DFT results

At the GGA-PBEsol level, Ag₂GeMgS₄ [I4̄, tetragonal] shows a single-crystal elastic constant C13 of 57.15 GPa, a single-crystal elastic constant C33 of 78.78 GPa, a single-crystal elastic constant C44 of 21.97 GPa, an isotropic Poisson ratio (VRH) of 0.377, a longitudinal sound velocity vl (polycrystalline) of 4.564 km/s and a transverse sound velocity vt of the polycrystalline aggregate of 2.029 km/s. At the SCAN+rVV10 level, SnTi₂ [P6₃/mmc, hexagonal] shows an average DOS within approximately ±0.4 eV of the Fermi level of 0.793 states/eV per atom. According to r²SCAN, a Co₃GeHf₂(101̄0) slab [P6₃/mmc, hexagonal] (slab thickness = 4.3 Å) has a mean nearest-neighbour distance of 2.449 Å, a film thickness measured between the outermost atomic centers of 3.140 Å and a shortest interatomic distance of 2.293 Å. At the BEEF-vdW level, a CrGe₂LiO₆(010) slab [C2/c, monoclinic] (slab thickness = 8.5 Å) shows a total magnetic moment per atom of 0.30 μB/atom. According to GGA-PBEsol, a (100) slab of potassium difluorodioxoiodate (KIO₂F₂) [Pca2₁, orthorhombic] (slab thickness = 8.3 Å) has a CBM depth below vacuum of 2.49 eV. According to GGA-PBEsol, the (001) surface of NaHg [Cmcm] (5.1 Å film) has a surface formation energy of 0.30 J/m^2. According to HSE, As substituting for O (2-fold site) in InSeO3F [P21/m] (1 in 12) has a unit cell dimension a of 4.294 Å, a unit cell dimension b of 6.833 Å, a unit-cell parameter c of 6.547 Å, a mean dopant–nearest-neighbour distance of 2.376 Å and a change in cell volume per atom of 6.070 %. According to r²SCAN+D3(BJ), AsOSc₂ [R3̄m, rhombohedral] has a formation energy from the elements of -2.21 eV atom⁻¹. At the r²SCAN level, a CuNi₄Pt₅(110) slab [P4/mmm, tetragonal] (slab thickness = 5.7 Å) shows a surface formation energy of 2.23 J/m^2. According to GGA-PBEsol, Pb substituting for Sc in ScAlO3 perovskite [Pnma] (1 in 8) has a calculated widest DOS gap near the Fermi level EF of 2.547 eV and a calculated energy gap between occupied and unoccupied states of 0.051 eV. According to MS1, a Heusler GaNbNi₂(110) slab [Fm3̄m, cubic] (slab thickness = 8.4 Å) (remark: doubtful: it includes the strain energy of another functional's geometry) has a surface formation energy of 2.03 J/m^2. At the LDA level, AgAu₅Zn₄ [P4/mmm, tetragonal] shows an average DOS within approximately ±0.2 eV of the Fermi level of 0.246 states/eV per atom. At the GGA-PBEsol level, Ag₃K₃Sb₂ [R3̄m, rhombohedral] shows a me* of 0.24 m_0. According to r²SCAN+SOC, a Zn-for-Ag substitution in Ag₂HgSe₂ [P1̄, triclinic] (1 of 14 replaced) (remark: doubtful: it includes the strain energy of another functional's geometry) has a substitutional energy of 0.47 eV. At the r²SCAN level, a Pb-for-Ag substitution in Ag₂Ti₃ [I4/mmm, tetragonal] (1 of 18 replaced) (remark: doubtful: the cells may differ in a second way, such as a distortion that only some of them made, so their differences needn't come from the stated change) shows an average DOS within approximately ±0.4 eV of the Fermi level of 1.013 states/eV per atom. According to GGA-PBEsol, a GeSY(101) slab [P4/nmm, tetragonal] (slab thickness = 13.7 Å) has an average DOS within approximately ±0.2 eV of the Fermi level of 0.183 states/eV per atom. At the GGA-PBEsol level, a BaGa₂Si₂(100) slab [Cmcm, orthorhombic] (slab thickness = 6.4 Å) shows a surface formation energy of 0.82 J/m^2. According to HSE, an AlC₂Hf₄Se(112̄0) slab [P6̄m2, hexagonal] (slab thickness = 8.3 Å) has an electron work function of 3.39 eV. According to r²SCAN, Pb₄Se₄Sn₃Te₄Zn [C2/m, monoclinic] has a mass per unit volume of 7.126 g/cm³, a mean nearest-neighbour distance of 2.987 Å, a unit cell dimension a of 15.08 Å, a unit cell dimension b of 8.890 Å, a unit-cell parameter c of 8.877 Å and a cell angle beta (conventional cell) of 125.6 deg. At the GGA-PBEsol level, a WC-type hafnium monosulfide(112̄0) slab [P6̄m2, hexagonal] (slab thickness = 8.4 Å) shows an average DOS within approximately ±0.2 eV of the Fermi level of 0.745 states/eV per atom. According to LDA, CdHg₂Se₅Zn₂ [Imm2, orthorhombic] has an atomic volume of 25.4 Å³ per atom. At the rev-vdW-DF2 level, an Au₂In₂Sn(0001) slab [P3̄m1, trigonal] (slab thickness = 12.8 Å) (remark: doubtful) shows an average DOS within approximately ±0.2 eV of the Fermi level of 0.411 states/eV per atom. According to r²SCAN, a neutral native Rb interstitial in Br₄Cl₂NiRb₂ [I4/mmm, tetragonal] (36-atom supercell) (remark: doubtful: a missing or small moment may come from starting with too little spin, or none) has a calculated energy gap between occupied and unoccupied states of 0.000 eV. At the GGA-PBEsol level, BaIn₂Pt [P2₁/m, monoclinic] shows an average DOS within approximately ±0.4 eV of the Fermi level of 0.459 states/eV per atom.